Computed values

* trigonal PbAs$_2$O$_6$ (No. 162): GGA-PBEsol polycrystalline shear modulus in the Voigt-Reuss-Hill approximation 58.63 GPa, Hill-averaged Young's modulus 152.0 GPa, elastic tensor component C$_{11}$ 272.0 GPa, elastic tensor component C$_{12}$ 113.2 GPa, elastic tensor component C$_{13}$ 67.26 GPa, elastic tensor component C$_{33}$ 149.2 GPa
* layered LiRhO$_2$: GGA-PBEsol polycrystalline shear modulus in the Voigt-Reuss-Hill approximation 50.90 GPa, Hill-averaged Young's modulus 135.1 GPa, elastic tensor component C$_{11}$ 258.8 GPa, elastic tensor component C$_{12}$ 121.6 GPa, elastic tensor component C$_{13}$ 75.62 GPa